With HISS, we obtain for L21 NbRu2Ga (remark: doubtful) a theoretical band gap of 0.44 eV.

Calculations on TlYS2 in R3m with DFT (r2SCAN) yield a theoretical band gap of 1.70 eV.

With hybrid DFT (HSE06), we obtain for ordered In0.6Al0.4P0.4Sb0.6 in R3m (uniaxially strained by +3% along [1-100]) a theoretical band gap of 0.00 eV.

With SCAN, we obtain for LiYRhP in F-43m a theoretical band gap of 0.83 eV.